Simulation summary

transition-state theory on r2SCAN+rVV10 gives the reaction N-H* + SiMe2(C2H4CF3)(NMe2) → N-SiMe2(C2H4CF3)* + HNMe2 (SiMe2(C2H4CF3)(NMe2) = (dimethylamino)dimethyl(3,3,3-trifluoropropyl)silane) on amorphous Si3N4 with 4.3 NH2 and 4.3 NH per nm² (1.16 nm² cell, gas at 10 Pa) (remark: this method missed its lab check on sticking probabilities; its edge-sharing tetrahedra may be unusually reactive; one patch of a glass that a learned potential made; the slab has a lower form) an Arrhenius activation energy of the reaction from the adsorbed state at 250 °C of 1.39 eV, a base-10 logarithm of the Arrhenius A factor for reaction from the adsorbed precursor state in s⁻¹ at 250 °C of 11.0, a log10 of the forward rate constant from the adsorbed state (s⁻¹) at 250 °C of -2.4, a base-10 logarithm of the reverse rate coefficient in s⁻¹ at 250 °C of -3.5 and a log10 of the reactive sticking coefficient at 250 °C of -13.6.
transition-state theory on rev-vdW-DF2//r2SCAN+rVV10 predicts that the reaction [C5H13O2Si]* + Ru(dmbd)(CO)3 → [C5H13O2Si]Ru(dmbd)(CO)2* + CO (Ru(dmbd)(CO)3 = tricarbonyl(2,3-dimethylbutadiene)ruthenium) at a full inhibitor layer of trimethoxy(propyl)silane (bound by Si(nPr)(OMe)3 + H* → SiC5H13O2* + CH4O; 2.8 per nm²), less one molecule per cell, on amorphous SiO2 with 4.1×10¹⁴ OH/cm² (1.45 nm² cell, gas at 10 Pa) (remark: not checked against measurements; an unconfirmed saddle; one patch of a glass that a learned potential made; the slab has a lower form; with estimated vibrations) has an Arrhenius activation energy of the reaction from the adsorbed state at 250 °C of 2.08 eV, a log10 of the forward rate constant from the adsorbed state (s⁻¹) at 250 °C of -9.0, a base-10 logarithm of the reverse rate coefficient in s⁻¹ at 250 °C of 11.6 and a log10 of the reactive sticking coefficient at 250 °C of -20.2.